Simulation summary

We ran DFT-PBEsol on Na2Li2Ca4SbAsP2 (Pm) and found that its E_form is -0.86 eV per atom.

When rhombohedral AsBrSr2 (R-3m) (+3.6% (0001) biaxial strain) is calculated with hybrid DFT (HSE06), the computed band-gap energy is 2.07 eV.

We ran SOGGA on Ni2Ga2Al (P-3m1) (+1% biaxial strain in the (0001) plane, other dimensions held) and found that its computed band-gap energy is 0.00 eV.

When WAlO4 (Cmmm) is calculated with DFT-PBEsol, the frequency of the lowest Γ-point optical mode (negative values denote imaginary frequencies) is 150.2 cm-1.

We ran hybrid DFT (HSE06) on orthorhombic CoIrSi4Ta2Zr2 (C222) and found that its density of states within about 0.2 eV of the Fermi energy is 0.464 states/eV per atom, its spin polarization P close to the Fermi level is 16.90 % and its maximum spin magnetic moment on a single atom is 1.838 μ_B.

We ran vdW-DF3-opt2 on cubic Au3Ge (Pm-3m) (remark: doubtful) and found that its avg. Fermi velocity vF is 9.316 10⁵ m/s.

When monoclinic C3Ge4Si3Sn2 (Cm) is calculated with PET-OMat-S (machine-learned potential), the E_form is 0.58 eV per atom.

We ran hybrid DFT (HSE06) on wurtzite MgSe (+2.25% uniaxial strain parallel to [1-100]) and found that its V/N is 26.5 Å³/atom.

When rhombohedral PSn (R3m) is calculated with rev-vdW-DF2, the density of states within about 0.2 eV of the Fermi energy is 0.088 states/eV per atom.

We ran HLE16 on rhombohedral AsAuSn (R3m) and found that its electron effective mass m* is 0.06 mₑ.

When antiperovskite Ca3OSn (Pm-3m) (+1.5% (111) biaxial strain) is calculated with CHGNet 0.3.0 (machine-learned potential) (remark: without LO-TO splitting), the highest optical phonon frequency at Γ is 168 cm-1.

We ran r2SCAN+D3(BJ) on tetragonal AsAu5Mg (P4/mmm) (keeping the MgPt5As lattice) (remark: doubtful) and found that its density of states within about 0.2 eV of the Fermi energy is 0.246 states/eV per atom.